DFT results

Ca6Sn2NF in Fm-3m by r2SCAN's bands fitted to HSE06's (with spin-orbit coupling) → band-gap energy of the bands employed, from HSE06 with spin-orbit coupling (SOC) 0.51 eV
LuCuO3 in #62 by r2SCAN's bands fitted to HSE06's (with spin-orbit coupling) → band-gap energy of the bands employed, from HSE06 with spin-orbit coupling (SOC) 1.70 eV
NaInSb2 in #113, temperature: 600, bands: hse06, carriers: holes, doping: 19 by r2SCAN's bands fitted to HSE06's (with spin-orbit coupling) → band-gap energy of the bands employed, from HSE06 with spin-orbit coupling (SOC) 0.53 eV
silicon ditelluride in #122, temperature: 900, bands: hse06, carriers: electrons, doping: 19 by r2SCAN's bands fitted to HSE06's (with spin-orbit coupling) → band-gap energy of the bands employed, from HSE06 with spin-orbit coupling (SOC) 1.54 eV
silver indium sulfide in #33, temperature: 600, bands: hse06, carriers: holes, doping: 19 by r2SCAN's bands fitted to HSE06's (with spin-orbit coupling) → band-gap energy of the bands employed, from HSE06 with spin-orbit coupling (SOC) 1.62 eV
CaMgSn2Te4 in #99, temperature: 300, bands: hse06, carriers: holes, doping: 19 by r2SCAN's bands fitted to HSE06's (with spin-orbit coupling) → band-gap energy of the bands employed, from HSE06 with spin-orbit coupling (SOC) 0.27 eV
Cu2MgO4 in #141 by r2SCAN's bands fitted to HSE06's (with spin-orbit coupling) → band-gap energy of the bands employed, from HSE06 with spin-orbit coupling (SOC) 2.42 eV
CuBeAuSiTe4 in #82, temperature: 600, bands: hse06, carriers: electrons, doping: 19 by r2SCAN's bands fitted to HSE06's (with spin-orbit coupling) → band-gap energy of the bands employed, from HSE06 with spin-orbit coupling (SOC) 1.17 eV
zirconium diiodide in #194, temperature: 600, bands: hse06, carriers: holes, doping: 19 by r2SCAN's bands fitted to HSE06's (with spin-orbit coupling) → band-gap energy of the bands employed, from HSE06 with spin-orbit coupling (SOC) 0.68 eV
Na2ZnPbSn4 in Cc, temperature: 600, bands: hse06, carriers: holes, doping: 19 by r2SCAN's bands fitted to HSE06's (with spin-orbit coupling) → band-gap energy of the bands employed, from HSE06 with spin-orbit coupling (SOC) 0.49 eV
In4S3 in #58, temperature: 600, bands: hse06, carriers: holes, doping: 19 by r2SCAN's bands fitted to HSE06's (with spin-orbit coupling) → band-gap energy of the bands employed, from HSE06 with spin-orbit coupling (SOC) 1.26 eV
sulvanite-type copper tantalum selenide, temperature: 900, bands: hse06, carriers: electrons, doping: 19 by r2SCAN's bands fitted to HSE06's (with spin-orbit coupling) → band-gap energy of the bands employed, from HSE06 with spin-orbit coupling (SOC) 2.49 eV
orthorhombic tin monoselenide in #62 by r2SCAN's bands fitted to HSE06's (with spin-orbit coupling) → band-gap energy of the bands employed, from HSE06 with spin-orbit coupling (SOC) 1.01 eV
CsGaP2 in #19 by r2SCAN's bands fitted to HSE06's (with spin-orbit coupling) → band-gap energy of the bands employed, from HSE06 with spin-orbit coupling (SOC) 2.46 eV
BaPTe3 in #14, temperature: 900, bands: hse06, carriers: holes, doping: 19 by r2SCAN's bands fitted to HSE06's (with spin-orbit coupling) → band-gap energy of the bands employed, from HSE06 with spin-orbit coupling (SOC) 1.77 eV
InSbS in #12 by r2SCAN's bands fitted to HSE06's (with spin-orbit coupling) → band-gap energy of the bands employed, from HSE06 with spin-orbit coupling (SOC) 1.34 eV
osmium diantimonide in #58, temperature: 300, bands: hse06, carriers: electrons, doping: 19 by r2SCAN's bands fitted to HSE06's (with spin-orbit coupling) → band-gap energy of the bands employed, from HSE06 with spin-orbit coupling (SOC) 0.92 eV
sulvanite Cu3NbTe4 in P-43m, temperature: 600, bands: hse06, carriers: electrons, doping: 19 by r2SCAN's bands fitted to HSE06's (with spin-orbit coupling) → band-gap energy of the bands employed, from HSE06 with spin-orbit coupling (SOC) 1.46 eV
Ag2CdTiTe4 in #121, temperature: 300, bands: hse06, carriers: holes, doping: 19 by r2SCAN's bands fitted to HSE06's (with spin-orbit coupling) → band-gap energy of the bands employed, from HSE06 with spin-orbit coupling (SOC) 0.94 eV
SrNb2O4 in #57 by r2SCAN's bands fitted to HSE06's (with spin-orbit coupling) → band-gap energy of the bands employed, from HSE06 with spin-orbit coupling (SOC) 1.86 eV
AgCu2TaTe4 in #111, temperature: 600, bands: hse06, carriers: electrons, doping: 19 by r2SCAN's bands fitted to HSE06's (with spin-orbit coupling) → band-gap energy of the bands employed, from HSE06 with spin-orbit coupling (SOC) 1.59 eV
ZnSiSb2 in #122, temperature: 600, bands: hse06, carriers: electrons, doping: 19 by r2SCAN's bands fitted to HSE06's (with spin-orbit coupling) → band-gap energy of the bands employed, from HSE06 with spin-orbit coupling (SOC) 1.02 eV
CaSb2Te4 in #166, temperature: 600, bands: hse06, carriers: holes, doping: 19 by r2SCAN's bands fitted to HSE06's (with spin-orbit coupling) → band-gap energy of the bands employed, from HSE06 with spin-orbit coupling (SOC) 0.54 eV
ordered GaSb0.5P0.5 in #122, temperature: 900, bands: hse06, carriers: electrons, doping: 19 by r2SCAN's bands fitted to HSE06's (with spin-orbit coupling) → band-gap energy of the bands employed, from HSE06 with spin-orbit coupling (SOC) 1.53 eV
Cu5Sc3Se7 in #143, temperature: 300, bands: hse06, carriers: electrons, doping: 19 by r2SCAN's bands fitted to HSE06's (with spin-orbit coupling) → band-gap energy of the bands employed, from HSE06 with spin-orbit coupling (SOC) 1.39 eV
RbGaP2 in #4, temperature: 900, bands: hse06, carriers: holes, doping: 19 by r2SCAN's bands fitted to HSE06's (with spin-orbit coupling) → band-gap energy of the bands employed, from HSE06 with spin-orbit coupling (SOC) 2.35 eV
Hg3ZnS4 in I-42m, temperature: 600, bands: hse06, carriers: electrons, doping: 19 by r2SCAN's bands fitted to HSE06's (with spin-orbit coupling) → band-gap energy of the bands employed, from HSE06 with spin-orbit coupling (SOC) 1.03 eV
KSnSb in #186, temperature: 600, bands: hse06, carriers: electrons, doping: 19 by r2SCAN's bands fitted to HSE06's (with spin-orbit coupling) → band-gap energy of the bands employed, from HSE06 with spin-orbit coupling (SOC) 0.65 eV
Mg3AsP in #156, temperature: 900, bands: hse06, carriers: electrons, doping: 19 by r2SCAN's bands fitted to HSE06's (with spin-orbit coupling) → band-gap energy of the bands employed, from HSE06 with spin-orbit coupling (SOC) 1.67 eV
PbSnTe2 in R-3m by r2SCAN's bands fitted to HSE06's (with spin-orbit coupling) → band-gap energy of the bands employed, from HSE06 with spin-orbit coupling (SOC) 0.06 eV
Pt4Ge3SiTe4 in R3, temperature: 300, bands: hse06, carriers: holes, doping: 19 by r2SCAN's bands fitted to HSE06's (with spin-orbit coupling) → band-gap energy of the bands employed, from HSE06 with spin-orbit coupling (SOC) 0.58 eV
GeAsSe in Pnna by r2SCAN's bands fitted to HSE06's (with spin-orbit coupling) → band-gap energy of the bands employed, from HSE06 with spin-orbit coupling (SOC) 1.94 eV